{"compound": "CH3CHC(O)CHCHCCH adsorbed on Mo(110)", "method": "rev-vdW-DF2", "net charge of the adsorbed species by Bader analysis [e]": -2.40, "adsorption-induced work function shift Δφ for a surface area of 1.12 nm² per adsorbate [eV]": -0.66, "maximum harmonic vibrational wavenumber of the adsorbate [cm^-1]": 3009}